Calculated properties

Calculations on an O atom (bonded to 1 In and 3 Zn; 3.53 Å from the defect) at an O vacancy (charge +2; the missing O was bonded to 1 In and 2 Zn; nearest metals In at 2.2 Å, Zn at 2.3 Å, Zn at 2.5 Å, In at 3.2 Å and In at 3.7 Å) in amorphous In-Zn oxide (In:Zn = 5:1) with LAK on r2SCAN geometries (remark: such values missed their lab check; a learned potential made the glass) yield a ¹⁷O C_Q of -2.95 MHz.
With r2SCAN, we obtain for an O atom (bonded to 1 In and 2 Ga at 1.88 to 2.15 Å) in amorphous multicomponent oxide with In, Ga and Zn cations in a mole ratio of 3:1:1 (defect-free, melt-quenched sample 6) (remark: such values missed their lab check; a learned potential made the glass; the sign means little, as η is near 1) a ¹⁷O C_Q of 4.73 MHz and an EFG asymmetry parameter η of 0.98.
With HSE06 on r2SCAN geometries, we obtain for an O atom (bonded to 2 In and 2 Ga at 1.89 to 2.43 Å) in amorphous InGaO_x (In/Ga = 1/2) (defect-free, melt-quenched sample 3) (remark: such values missed their lab check; a learned potential made the glass; the sign means little, as η is near 1) a ¹⁷O C_Q of 2.29 MHz.
With LAK on r2SCAN geometries, we obtain for an O atom (bonded to 2 In and 2 Zn; 2.77 Å from the defect) at an O vacancy holding one H (charge -1; as H on metal; the missing O was bonded to 3 In and 1 Zn; nearest metals In at 2.1 Å, Zn at 2.3 Å, In at 2.4 Å, In at 2.4 Å and In at 3.1 Å) in amorphous multicomponent oxide with In, Ga and Zn cations in a mole ratio of 1:3:6 (remark: such values missed their lab check; a learned potential made the glass; it may ionize in a larger cell; metals trap two of the electrons, and in HSE06 such forms are almost never as stable as charge +1) a ¹⁷O C_Q of 2.46 MHz.
With r2SCAN, we obtain for an O atom (bonded to 4 Zn; 3.06 Å from the defect) at an O vacancy holding two H (charge 0; as two H on metals; the missing O was bonded to 1 In and 3 Zn; nearest metals Zn at 1.9 Å, Zn at 2.0 Å, In at 2.1 Å, Zn at 2.7 Å and Zn at 2.9 Å) in amorphous InZnO_x (In/Zn = 1/2) (remark: such values missed their lab check; a learned potential made the glass) a ¹⁷O C_Q of -2.70 MHz and an EFG asymmetry parameter η of 0.73.
With HSE06 on r2SCAN geometries, we obtain for an O atom (bonded to 4 In and 1 Zn; 3.94 Å from the defect) at interstitial H (charge -1; as a hydroxyl; nearest metals In at 2.4 Å, In at 2.7 Å, In at 2.8 Å, Ga at 2.9 Å and In at 3.4 Å) in amorphous multicomponent oxide with In, Ga and Zn cations in a mole ratio of 10:1:1 (remark: such values missed their lab check; a learned potential made the glass; the structure isn't a minimum in HSE06; it may ionize in a larger cell; metals trap two of the electrons, and in HSE06 such forms are almost never as stable as charge +1; includes a lasting rearrangement of the glass) a ¹⁷O C_Q of -1.00 MHz.
With HSE06 on r2SCAN geometries, we obtain for an O atom (bonded to 4 Zn; 2.91 Å from the defect) at an O vacancy with one H 2.5 Å away (charge -1; as H on metal; the missing O was bonded to 2 In and 2 Zn; the metals nearest to the vacant site are In at 1.6 Å, In at 1.9 Å, In at 2.5 Å, Zn at 2.5 Å and Zn at 2.8 Å) in amorphous multicomponent oxide with In, Ga and Zn cations in a mole ratio of 5:1:6 (remark: such values missed their lab check; a learned potential made the glass; it may ionize in a larger cell; metals trap two of the electrons, and in HSE06 such forms are almost never as stable as charge +1; includes a lasting rearrangement of the glass) a ¹⁷O C_Q of -1.27 MHz.
With HSE06 on r2SCAN geometries, we obtain for an O atom (bonded to 2 In and 2 Zn; 2.80 Å from the defect) at an O vacancy (charge 0; the missing O was bonded to 2 In, 1 Ga and 1 Zn; nearest metals In at 2.3 Å, In at 2.4 Å, Zn at 2.5 Å, Ga at 3.0 Å and Zn at 3.2 Å) in amorphous multicomponent oxide with In, Ga and Zn cations in a mole ratio of 2:1:3 (remark: such values missed their lab check; a learned potential made the glass) a ¹⁷O C_Q of 2.92 MHz.
With LAK on r2SCAN geometries, we obtain for an O atom (bonded to 2 Ga and 2 Zn; to 2 Ga and 1 Zn without the defect; 3.77 Å from the defect) at interstitial H (charge -1; as a hydroxyl; nearest metals Zn at 2.3 Å, Zn at 2.4 Å, Ga at 2.6 Å, In at 2.6 Å and In at 3.0 Å) in amorphous multicomponent oxide with In, Ga and Zn cations in a mole ratio of 1:3:2 (remark: such values missed their lab check; a learned potential made the glass; metals trap two of the electrons, and in HSE06 such forms are almost never as stable as charge +1) a ¹⁷O C_Q of -3.16 MHz.
Calculations on an O atom (bonded to 4 In at 2.12 to 2.38 Å) in amorphous In2O3 (a-In2O3) (defect-free, melt-quenched sample 5) with HSE06 on r2SCAN geometries (remark: such values missed their lab check; a learned potential made the glass) yield a ¹⁷O C_Q of -2.06 MHz.
With HSE06 on r2SCAN geometries, we obtain for an O atom (bonded to 1 In, 1 Ga and 2 Zn; to 1 In, 1 Ga and 1 Zn without the defect; 3.07 Å from the defect) at interstitial H (charge -1; as a hydroxyl; nearest metals Zn at 2.4 Å, In at 2.6 Å, In at 2.7 Å, In at 3.0 Å and In at 3.3 Å) in amorphous multicomponent oxide with In, Ga and Zn cations in a mole ratio of 4:1:1 (remark: such values missed their lab check; a learned potential made the glass; metals trap two of the electrons, and in HSE06 such forms are almost never as stable as charge +1; includes a lasting rearrangement of the glass) a ¹⁷O C_Q of -3.03 MHz.
With LAK on r2SCAN geometries, we obtain for an O atom (bonded to 1 In and 4 Zn; 2.87 Å from the defect) at interstitial H (charge +1; as a hydroxyl; nearest metals Zn at 2.2 Å, Zn at 2.3 Å, Zn at 2.5 Å, Zn at 2.8 Å and Zn at 2.9 Å) in amorphous InZnO_x (In/Zn = 1/5) (remark: such values missed their lab check; a learned potential made the glass) a ¹⁷O C_Q of -2.45 MHz.
With r2SCAN, we obtain for an O atom (bonded to 1 In, 1 Ga and 2 Zn at 1.90 to 2.46 Å) in amorphous multicomponent oxide with In, Ga and Zn cations in a mole ratio of 2:1:2 (defect-free, melt-quenched sample 7) (remark: such values missed their lab check; a learned potential made the glass) a ¹⁷O C_Q of 4.59 MHz and an EFG asymmetry parameter η of 0.22.
Calculations on an O atom (bonded to 1 In, 2 Ga and 1 Zn; 3.02 Å from the defect) at interstitial H (charge +1; as a hydroxyl; nearest metals Ga at 2.4 Å, Ga at 2.5 Å, Ga at 2.6 Å, In at 2.8 Å and Zn at 2.8 Å) in amorphous In-Ga-Zn oxide (In:Ga:Zn = 2:3:1) with LAK on r2SCAN geometries (remark: such values missed their lab check; a learned potential made the glass) yield a ¹⁷O C_Q of 3.10 MHz.
Calculations on an O atom (bonded to 2 In and 2 Zn; 3.72 Å from the defect) at an O vacancy (charge 0; the missing O was bonded to 1 Ga and 2 Zn; nearest metals Zn at 1.6 Å, Ga at 1.6 Å, Zn at 2.1 Å, Zn at 3.3 Å and Ga at 3.3 Å) in amorphous multicomponent oxide with In, Ga and Zn cations in a mole ratio of 1:1:2 with LAK on r2SCAN geometries (remark: such values missed their lab check; a learned potential made the glass; includes a lasting rearrangement of the glass) yield a ¹⁷O C_Q of -2.92 MHz.
With r2SCAN, we obtain for an O atom (bonded to 2 In and 1 Ga; 3.81 Å from the defect) at interstitial H (charge +1; as a hydroxyl; nearest metals Ga at 2.4 Å, In at 2.6 Å, Ga at 2.7 Å, Ga at 3.1 Å and Ga at 3.2 Å) in amorphous In-Ga-Zn oxide (In:Ga:Zn = 3:2:1) (remark: such values missed their lab check; a learned potential made the glass; includes a lasting rearrangement of the glass) a ¹⁷O C_Q of 4.46 MHz and an EFG asymmetry parameter η of 0.60.